Task: estimate the ωB97X-D3(BJ) result for the gas-phase reaction Al(CH3CH(CH3)O)(CH3)2 + Si(OH)2(OSiH3)2 → Al(OSi(OH)(OSiH3)2)(CH3)2 + CH3CH(CH3)OH (second reactant: a molecular model of a geminal silanol; surface modeled: silica) (remark: the new group bends back onto the metal, which a surface may not allow).
Answer: Al–O Mayer bond order in the first product (new bond) 0.83

Q: What does PBEsol on HSE06 geometries give for the (N_{O}–W_{Hf}) defect complex in ordered Hf0.5Zr0.5O2 (Pc, No. 7) (polar orthorhombic phase, Hf and Zr in alternate (001) planes, charge 0, spin 1/2, on the O site with 2 Hf and 1 Zr at a mean 2.11 Å, about C1 symmetry, nucleus: O with 1 W at 2.01 Å, 1 Hf at 2.05 Å and 1 Zr at 2.19 Å, 2.01 Å from the atom with the most spin) (remark: the sign means little, as η is near 1)?
A: The e²qQ/h for ¹⁷O is -2.29 MHz.

Q: What does DD-PBE0 on HSE06 geometries give for the (Al_{La}–H_{i}) defect complex in hexagonal La2O3 (P-3m1, No. 164) (charge 0, spin 1/2, about C1 symmetry, nucleus: La with 7 O at 2.33 to 2.76 Å, 6.75 Å from the atom with the most spin) (remark: this charge is never the stable one; the cell is far too small for this state)?
A: The atomic spin population (Voronoi partitioning) is 0.005 electrons.

Task: estimate the r2SCAN on r2SCAN+rVV10 geometries result for a C atom (in C4H10AlO; bonded to 3 H and C; one of 2 alike) of reacted AlMe2(OiPr) (split into C4H10AlClO (with Cl from the slab, with no bond to the surface) and CH3 (on Ge)) on Cl/Si0.5Ge0.5(100)-(2×1) with two Cl per dimer, one on each atom (coverage 0.82 per nm²) (remark: one random arrangement of the alloy; other products may be lower).
Answer: initial-state Bader charge of C (no core hole) 0.01 e, atoms-in-molecules (AIM) charge on C with the core vacancy present and its charge counted -1.12 e and Bader electron gain ΔN of the adsorbate in response to core ionization (overestimates the transferred charge) 0.10

Task: estimate the r2SCAN+rVV10//rev-vdW-DF2 result for the reaction AlH(CH3)2* → AlH(CH3)* + CH3* on Al-terminated RuAl(100) precovered with 22.3 Ru per nm² (1.07 nm² cell) (remark: this method puts whole depositions too far uphill; a bond is so stretched that an adsorbate may be little more than its pieces; the program warned about an electronic state; an adsorbed state may be short-lived; it may split as it lands; the surface itself rearranges; the layer rearranges into a lower form than its reference; the layer has a lower arrangement that the search missed; the layer is metastable).
Answer: ΔrE for separately adsorbed species -0.38 eV

Task: estimate the r2SCAN+rVV10 result for the ligand transfer F* + Zn(C2H5)2 → C2H5* + ZnF(C2H5), which hands C2H5 to a top Al atom (originally bonded to 5 F) on α-AlF3(01-12) at its fivefold site (1.92 nm² cell) (remark: this method missed its lab check on barriers; a lower path may exist).
Answer: energy barrier from the adsorbed state 0.67 eV, ETS relative to the separated reactants -0.76 eV and barrier for the reverse step, starting from the adsorbed products 0.04 eV

Task: estimate the r2SCAN+rVV10 result for the ligand transfer F* + SnCl4 → Cl* + SnFCl3, which hands Cl to a top Mg atom (originally bonded to 5 F) on (110) MgF2 surface (1.58 nm² cell) (remark: this method missed its lab check on barriers; a higher saddle may lie on the way; a lower path may exist; the saddle may be that of another motion).
Answer: energy barrier from the adsorbed state 0.69 eV, ETS relative to the separated reactants -0.71 eV and barrier for the reverse step, starting from the adsorbed products 0.30 eV

Task: estimate the LAK on r2SCAN geometries result for an O atom (bonded to 3 Ga; 2.76 Å from the defect) at an O vacancy (charge 0; the missing O was bonded to 2 In and 1 Ga; nearest metals Ga at 1.5 Å, In at 1.8 Å, In at 2.3 Å, Ga at 3.4 Å and Ga at 3.4 Å) in amorphous In-Ga oxide (In:Ga = 1:2) (remark: such values missed their lab check; a learned potential made the glass).
Answer: oxygen-17 quadrupolar coupling C_Q 5.97 MHz

Q: What does r2SCAN molecular dynamics give for the recoil ejection of HfF from the surface of bare a-HfO2 modified by 2:1 F-for-O replacement (7.5/nm²) (kick along the outward normal to the group HfF as a whole, which has 6 Hf-F bonds to the surface and whose Hf lies 1.82 Å below the highest atom, 1.19 nm² cell at 0 K, one trajectory after a recoil of 8.571 eV, the departing fragment being the kicked atoms with any ligands that hung on them, less any that have broken away) (remark: may be off, as the trajectory didn't conserve energy well; a learned potential made the glass)?
A: The normal-component kinetic energy of the leaving fragment at 344.33 fs is 0.36 eV and the normal-component kinetic energy of the leaving fragment at 425.33 fs is 0.36 eV.

Task: estimate the TASK result for an S atom replacing the N of an N dangling bond backed by two Si, near the Si3N4 interface on polar GaN faces (5.4 Å into the amorphous Si3N4 from interface 1, the Ga face, (0001), of GaN against Si3N4) (remark: one site in one model; one charge is only metastable; the glass itself may hold the carrier; the same calculation in HSE06 missed its lab check).
Answer: thermodynamic charge transition level ε(+1/0) referenced to the GaN valence band maximum 0.24 eV

Q: What does DD-PBE0 on HSE06 geometries give for a Re_{Si} center in beta-Si3N4 (P63/m, No. 176) (charge +1, spin 1, about Cs symmetry, nucleus: Si with 4 N at 1.72 to 1.74 Å, 3.09 Å from the atom with the most spin, mean of 2 alike)?
A: The atomic spin population (Voronoi partitioning) is 0.014 electrons.

Q: What does ωB97M-V/SMD//B3LYP-D4 with no outer waters give for the equilibrium [Cr(H2O)6]³⁺ + C10H12N2O8⁴⁻ ⇌ [Cr(C10H12N2O8)]⁻ + 6 H2O in aqueous solution (ligand, in any protonation state: ethylenediaminetetraacetate) (remark: this method missed its lab check; the method's mean absolute error on like measurements is 9.3 log units)?
A: The lg K for complex formation at 25 °C is 71.2 and the standard Gibbs free energy of reaction at 25 °C is -406.3 kJ mol⁻¹.